DFT results

formula & symmetry & case & functional & remark & result \\
\hline
ordered Sc0.125Ga0.125Al0.75N & Pm, #6 & neutral vacant N site (site 4 of 8), 32-site supercell, all Δμ = 0 relative to the elemental phases & HSE06 & doubtful: it includes the strain energy of another functional's geometry & energy of formation 4.80 eV \\
Pt & - & (10-10) film, about 10 Å thick, with Ag for the outermost Pt & PBEsol & - & WF 4.97 eV \\
Sr2Ca2MgIn3 & R3m, #160 & - & r²SCAN+SOC & - & DOS near E_F (about ±0.4 eV) 0.514 states/eV per atom \\
Y3GeTe2 & Immm, #71 & (100) surface plane, 8.4-Å-thick slab & LDA & - & DOS near E_F (about ±0.2 eV) 0.531 states/eV per atom \\
ordered AgFeRh4Al1.5Ga0.5 & I4/mmm, #139 & - & PET-OMat-S (machine-learned potential) & - & shear sound speed (polycrystalline) 2.649 km/s; Debye temperature from elastic constants 365.5 K \\
TiPd2 & I4/mmm, #139 & Cd atom occupying a Ti lattice site, 1 of 9 replaced & r²SCAN+D3(BJ)-ATM & - & DOS near E_F (about ±0.4 eV) 0.585 states/eV per atom \\
Zr6RuTe2 & P31m, #157 & S atom occupying a Te lattice site, 1 of 6 replaced & HSE06 & - & energy of substitution -0.38 eV \\
In4GaP5 & I-4 & - & r2SCAN & - & formation energy per atom -0.40 eV per atom \\
ordered Cd0.2Hg0.2Zn0.6Te & Cm, #8 & (010) surface plane, 4.4-Å-thick slab & HSE06 & - & calculated bandgap 2.77 eV \\
YScTa2O8 & C2, #5 & - & DD-r²SCANH & - & calculated largest energy gap near the Fermi level 6.078 eV; calculated HOMO-LUMO gap 6.078 eV \\
Ca7CuPt2O12 & C2, #5 & Cl atom occupying an O lattice site (site 3 of 6), 1 of 24 replaced & HSE06 & - & calculated HOMO-LUMO gap 2.440 eV; cell spin magnetic moment 1 μB; max. atomic spin moment m_s 0.710 μB \\
Mg2LaZn2Sn2 & R-3m & (11-20) surface, 4.7 Å film & r2SCAN & - & WF 3.71 eV \\
Ga8BiSe7 & Aem2 & far pair & HSE06+D3(BJ) & doubtful & calculated largest energy gap near the Fermi level 1.256 eV \\
SnSeTe & C2/m & (100) surface, 11.6 Å film & PBEsol & doubtful: the cell's symmetry or starting geometry may have kept it from a lower structure & WF 4.89 eV \\
Hf3Ir2Au3 & P-62m & Cd substituting for Au, 1 in 9 & r2SCAN & - & a-axis lattice constant 7.308 angstrom; unit-cell parameter c 3.170 angstrom; average distance from the impurity site to the 12 nearest atoms 3.066 angstrom; relative variation of the volume per atom 0.742 % \\
AgCu3In & P-1, #2 & - & r2SCAN & - & DOS near E_F (about ±0.2 eV) 0.268 states/eV per atom \\
Na2AuCoO4 & Amm2 & (010) surface, 9.0 Å film & HSE06 & not the ground state & magnetic moment per atom 0.25 μB/atom \\
Zr8NO2 & - & (10-10) film, about 12 Å thick (on the ordered crystal's own axes), with C for the outermost O & r2SCAN & - & DOS near E_F (about ±0.2 eV) 0.661 states/eV per atom \\
BaAgGa3 & I4mm, #107 & (100) surface plane, 4.5-Å-thick slab & HSE06 & - & WF 3.49 eV \\
TiPd5Cu2 & I4/mmm, #139 & (100) surface plane, 9.8-Å-thick slab & HSE12 & - & calculated bandgap 0.00 eV \\
Y2CoSi2 & C2/m, #12 & (010) surface plane, 6.1-Å-thick slab & SevenNet-0 (machine-learned potential) & - & γ_surf 1.44 J/m2 \\
TiMo4S8Se2 & Cm, #8 & 2D sheet, 1L & HSE03 & doubtful & E_vac − E_VBM 5.93 eV \\
ordered Cs0.5Rb0.5CaBi & P4mm, #99 & - & HSE06 & - & calculated largest energy gap near the Fermi level 1.548 eV; calculated HOMO-LUMO gap 1.548 eV \\
HfWSi & Pnma, #62 & neutral vacant Hf site, 24-site supercell, all Δμ = 0 relative to the elemental phases & r²SCAN+SOC & doubtful: it includes the strain energy of another functional's geometry & energy of formation 4.06 eV \\